Simulation summary

interstitial Ir solute atom in amorphous Si:H with c_H = 10 at.%, E<sub>F</sub> halfway between the valence and conduction band edges | DD-PBE0 on r2SCAN geometries (remark: not checked against measurements; a learned potential made the glass; no lower charge was tried; an electronic state is unsure) | most stable charge state 0.00 e
(Mg, Hf) co-doped layered hexagonal Al<sub>0.75</sub>Sc<sub>0.25</sub>N with 2.08% Mg and 2.08% Hf on the cation sites, layers held flat, stress-free, Al<sub>34</sub>Sc<sub>12</sub>HfMgN<sub>48</sub> SQS supercell, one configuration | HSE06 on r2SCAN+rVV10 geometries (remark: not checked against measurements) | highest filled level relative to the wurtzite phase's (aligned at the anions) 1.22 eV | lowest empty level relative to the wurtzite phase's (aligned at the anions) -0.45 eV
reaction Hacac* → acac* + H* on Ni/Si-terminated NiSi(010) (axes b < a < c), Hacac: acetylacetone (enol), acac: acetylacetonate | r2SCAN+rVV10//rev-vdW-DF2 (remark: the same calculation in rev-vdW-DF2 missed its lab check) | activation barrier from the adsorbed reactant 0.37 eV | energy of the transition state relative to the gas-phase reactant -2.41 eV
the first intermediate in the aqueous cleavage of the Si-O bond of SiF3-OHf(OH)3 (a cluster model of a silicate of Hf) by OH⁻, 3 further explicit waters, etchant at 1 mol/L, associative path; at this point: adduct | B3LYP-D4/C-PCM | Si-O distance (bond to the leaving group) 1.621 Å
beta-gallium(III) oxide, nearest-neighbor Vac<sub>Ga</sub>–Ti<sub>Ga</sub> pair, charge +1, spin 1/2, on the Ga site with 4 O at a mean 1.84 Å and the Ga site with 4 O at a mean 1.84 Å, about C2 symmetry, nucleus: O with 2 Ga at 1.98 to 1.99 Å, with the most spin, mean of 2 alike | HSE06 hybrid DFT (remark: the ground state is unsure; may be spin-contaminated) | principal ¹⁷O hyperfine value (smallest in size) 90.4 MHz | principal ¹⁷O hyperfine value (middle in size) 93.2 MHz | principal ¹⁷O hyperfine value (largest in size) -316 MHz | core-polarization part of the isotropic ¹⁷O hyperfine coupling 116 MHz
Ti<sub>2</sub>CN (space group I4<sub>1</sub>/amd), diffusion of interstitial Ge, ordered phase of the alloy | RPBE on r2SCAN geometries (remark: not checked against measurements) | migration barrier (along [100]) 2.00 eV | migration barrier (within the (001) plane) 2.86 eV | migration barrier (in all three dimensions) 3.01 eV | solution energy at the highest saddle (against bulk Ge) 10.39 eV | energy of the true interstitial above the lowest form, where it takes a host atom's site 1.29 eV | migration barrier as a true interstitial, never resting on a host atom's site 0.72 eV
the reaction CH3CH2OH* → CH2CH2OH* + H* on Ir(111) precovered with 2.9 CH2CHCH2 per nm², 1.03 nm² cell | optB88-vdW//rev-vdW-DF2 (remark: the same calculation in rev-vdW-DF2 missed its lab check on clean surfaces' barriers; it binds differently on the clean surface) | energy of the transition state less that on the clean surface, both relative to the gas 0.50 eV
Sn single atom on defective free-standing 1H-MoTe<sub>2</sub> monolayer with one missing Mo atom | RPBE on r2SCAN+rVV10 geometries (remark: not checked against measurements; leaving the opening costs more) | barrier to pass through the sheet from its deepest site 1.77 eV
Si–Si bond rupture in aqueous medium with F⁻ as the etching species (silicon represented by the cluster SiF<sub>3</sub>–SiH<sub>2</sub>F), explicit solvation by 3 further H2O, 1 mol dm⁻³ etchant, by an associative mechanism | DLPNO-CCSD(T)/CBS//B3LYP-D4 plus ωB97M-V/SMD solvation (remark: this method missed its lab check; rough, as its top isn't a saddle) | Gibbs energy barrier at 25 °C (largest rise from the reactants or any minimum reached first) 81.8 kJ/mol | log10 of the Eyring rate per bond in s⁻¹ (25 °C, 1 mol/L of etchant) -1.5
fluorinated monoclinic HfO<sub>2</sub>(-111) surface at a F coverage of 18.3 nm⁻², etch step *HfF4 + *O + HF(g) + HF(g) → *HfF4-F + *O-H + HF(g) (HF splitting its H-F bond over HfF4 and O, with a second HF as the proton's relay), site with one Hf atom initially bonded to three O (1.96, 1.98, 2.22 Å) and four F (2.01, 2.05, 2.14, 2.34 Å), 1.31 nm² surface cell | HSE06-D3(BJ)//r2SCAN+rVV10 (remark: not checked against measurements; an adsorbed atom ends beneath the surface; other bonds change too; the surface is metastable, as it has a lower form) | reaction energy (from the separated reactants to the separated products, at the best site found) -0.08 eV
free-standing fluorite (Fm-3m) CeO<sub>2</sub>(111) slab with 5 cation layers, under -2% biaxial strain, clean surfaces | r2SCAN on r2SCAN+rVV10 geometries (remark: not checked against measurements) | surface energy (mean of both faces, relative to the equally strained crystal) 0.7 J/m² | energy relative to the bulk cubic (fluorite, Fm-3m) phase without strain 256.7 meV per cation | energy of the equally strained crystal that it was cut from relative to the bulk cubic (fluorite, Fm-3m) phase without strain 32.2 meV per cation | magnitude of the difference between its faces' vacuum levels 0.00 eV
added Ni atom in a-Zn<sub>2</sub>SiO<sub>4</sub>, net charge -1, Fermi energy at midgap, cell average over ground-state sites | HSE06 on r2SCAN geometries (remark: not checked against measurements; a learned potential made the glass) | solution energy (against a free Ni atom) -0.49 eV